Simulation summary

PBE0-D3(BJ)//ωB97X-D3(BJ) predicts that the gas-phase electron-impact dissociative ionization NbBr3 + e⁻ → Br⁺ + NbBr2 + 2e⁻ (remark: not checked against measurements) has a thermochemical threshold energy at 0 K of 15.42 eV.
r2SCAN-D4//ωB97X-D3(BJ) predicts that dissociative ionization of gas-phase MoClBr4 by electron impact to give MoBr4⁺ + Cl + 2e⁻ (remark: not checked against measurements) has a thermochemical threshold energy at 0 K of 10.23 eV.
r2SCAN-D4//ωB97X-D3(BJ) predicts that the gas-phase dissociative electron attachment e⁻ + c-C4F8 → c-C4F7 + F⁻ (parent molecule: octafluorocyclobutane) (remark: not checked against measurements) has a thermochemical threshold energy at 0 K of 1.41 eV.
CCSD(T)//ωB97X-D3(BJ) predicts that the Br⁻ + CHFCl⁺ ion-pair channel of gas-phase CHFClBr under electron impact (remark: not checked against measurements) has a thermochemical threshold energy at 0 K of 7.88 eV.
CCSD(T)//ωB97X-D3(BJ) predicts that the gas-phase ion-pair formation e⁻ + PH2Me → PH2⁻ + CH3⁺ + e⁻ (remark: not checked against measurements) has a thermochemical threshold energy at 0 K of 11.57 eV.
r2SCAN-D4//ωB97X-D3(BJ) gives the gas-phase dissociative ionization e⁻ + InCl2(PH3) → InCl2⁺ + PH3 + 2 e⁻ (remark: not checked against measurements) a thermochemical threshold energy at 0 K of 8.72 eV.
CCSD(T)//ωB97X-D3(BJ) predicts that the gas-phase dissociative ionization e⁻ + SiH2(AsH3) → SiH2 + AsH3⁺ + 2 e⁻ (remark: not checked against measurements) has a thermochemical threshold energy at 0 K of 10.43 eV.
ωB97M-V//ωB97X-D3(BJ) predicts that the gas-phase dissociative ionization e⁻ + Si(NH2)(NMe2)2 → Si(NMe2)2 + NH2⁺ + 2 e⁻ (remark: not checked against measurements) has a thermochemical threshold energy at 0 K of 13.50 eV.
r2SCAN-D4//ωB97X-D3(BJ) gives fragmentation of a free MnCl molecule into atomic manganese and the Cl⁻ anion upon electron capture (remark: not checked against measurements) a thermochemical threshold energy at 0 K of 0.52 eV.
B2GP-PLYP-D3(BJ)//ωB97X-D3(BJ) gives the F-loss channel forming SiHI2⁻ in DEA to gaseous SiHFI2 (remark: not checked against measurements) a thermochemical threshold energy at 0 K of 3.54 eV.
PBE0-D3(BJ)//ωB97X-D3(BJ) predicts that the gas-phase dissociative electron attachment e⁻ + MgH(NHMe) → MgH + NHMe⁻ (remark: not checked against measurements) has a thermochemical threshold energy at 0 K of 2.70 eV.
r2SCAN-D4//ωB97X-D3(BJ) gives the gas-phase dissociative ionization e⁻ + SnMe(OH)2 → Sn(OH)2⁺ + CH3 + 2 e⁻ (remark: not checked against measurements) a thermochemical threshold energy at 0 K of 10.01 eV.
CCSD(T)//ωB97X-D3(BJ) gives the gas-phase dissociative electron attachment e⁻ + GaMe2(AsH3) → GaMe2⁻ + AsH3 (remark: not checked against measurements) a thermochemical threshold energy at 0 K of -0.85 eV.
PBE0-D3(BJ)//ωB97X-D3(BJ) predicts that the gas-phase dissociative ionization e⁻ + GeFBr2 → GeBr2 + F⁺ + 2 e⁻ (remark: not checked against measurements) has a thermochemical threshold energy at 0 K of 20.66 eV.
PBE0-D3(BJ)//ωB97X-D3(BJ) gives dissociative ionization of gas-phase TaHF by electron impact to give TaF⁺ + H + 2e⁻ (remark: not checked against measurements; a ground state's spin is unsure) a thermochemical threshold energy at 0 K of 10.37 eV.
PBE0-D3(BJ)//ωB97X-D3(BJ) predicts that the gas-phase electron-impact dissociative ionization MoHCl + e⁻ → Cl⁺ + MoH + 2e⁻ (remark: not checked against measurements) has a thermochemical threshold energy at 0 K of 16.82 eV.
r2SCAN-D4//ωB97X-D3(BJ) predicts that dissociative ionization of gas-phase SiF(OH) by electron impact to give Si(OH)⁺ + F + 2e⁻ (remark: not checked against measurements) has a thermochemical threshold energy at 0 K of 13.23 eV.
r2SCAN-D4//ωB97X-D3(BJ) predicts that the gas-phase dipolar dissociation e⁻ + MnH(CO) → MnH⁻ + CO⁺ + e⁻ (remark: not checked against measurements) has a thermochemical threshold energy at 0 K of 14.24 eV.
r2SCAN-D4//ωB97X-D3(BJ) predicts that the gas-phase dissociative electron attachment e⁻ + ZnEt2(thf) → ZnEt(thf)⁻ (as loosely held pieces) + C2H5 (thf: tetrahydrofuran) (remark: not checked against measurements) has a thermochemical threshold energy at 0 K of 1.94 eV.
r2SCAN-D4//ωB97X-D3(BJ) predicts that the H⁻ + InI⁺ ion-pair channel of gas-phase InHI under electron impact (remark: not checked against measurements) has a thermochemical threshold energy at 0 K of 9.04 eV.
r2SCAN-D4//ωB97X-D3(BJ) predicts that the gas-phase dissociative electron attachment e⁻ + GeMe3(NHtBu) → GeMe3⁻ + NHtBu (remark: not checked against measurements) has a thermochemical threshold energy at 0 K of 2.11 eV.
r2SCAN-D4//ωB97X-D3(BJ) gives the gas-phase dissociative electron attachment e⁻ + AlMe(NCO) → Al(NCO)⁻ + CH3 (remark: not checked against measurements) a thermochemical threshold energy at 0 K of 1.25 eV.
ωB97M-V//ωB97X-D3(BJ) predicts that the gas-phase dissociative electron attachment e⁻ + BMe(OH)2 → B(OH)2 + CH3⁻ (remark: not checked against measurements) has a thermochemical threshold energy at 0 K of 4.51 eV.
CCSD(T)//ωB97X-D3(BJ) gives the Br⁻ + TaCl3⁺ ion-pair channel of gas-phase TaCl3Br under electron impact (remark: not checked against measurements) a thermochemical threshold energy at 0 K of 7.93 eV.
B2GP-PLYP-D3(BJ)//ωB97X-D3(BJ) predicts that the I⁻ + SiF2I⁺ ion-pair channel of gas-phase SiF2I2 under electron impact (remark: not checked against measurements) has a thermochemical threshold energy at 0 K of 8.32 eV.
PBE0-D3(BJ)//ωB97X-D3(BJ) gives the H⁻ + MoHF2⁺ ion-pair channel of gas-phase MoH2F2 under electron impact (remark: not checked against measurements; a ground state's spin is unsure) a thermochemical threshold energy at 0 K of 10.95 eV.
PBE0-D3(BJ)//ωB97X-D3(BJ) predicts that the gas-phase ion-pair formation e⁻ + InMe(Me-amd) → InMe⁺ + Me-amd⁻ + e⁻ (Me-amd: N,N'-dimethylacetamidinato) (remark: not checked against measurements) has a thermochemical threshold energy at 0 K of 7.63 eV.
PBE0-D3(BJ)//ωB97X-D3(BJ) predicts that gas-phase negative ion formation via e⁻ + ZrOBr2 → ZrBr2 + O⁻ (remark: not checked against measurements) has a thermochemical threshold energy at 0 K of 6.02 eV.
PBE0-D3(BJ)//ωB97X-D3(BJ) predicts that the gas-phase dissociative electron attachment e⁻ + SnCl3(OMe) → SnCl2(OMe)⁻ + Cl (remark: not checked against measurements) has a thermochemical threshold energy at 0 K of -0.19 eV.
CCSD(T)//ωB97X-D3(BJ) predicts that the gas-phase dissociative electron attachment e⁻ + BaS → Ba + S⁻ (remark: not checked against measurements) has a thermochemical threshold energy at 0 K of 2.20 eV.
ωB97M-V//ωB97X-D3(BJ) gives the gas-phase dissociative electron attachment e⁻ + WCl5(OH) → WCl4(OH) + Cl⁻ (remark: not checked against measurements; far from the other functionals) a thermochemical threshold energy at 0 K of -1.70 eV.
CCSD(T)//ωB97X-D3(BJ) gives the gas-phase ion-pair formation e⁻ + TiCpF → TiCp⁺ + F⁻ + e⁻ (remark: not checked against measurements) a thermochemical threshold energy at 0 K of 9.03 eV.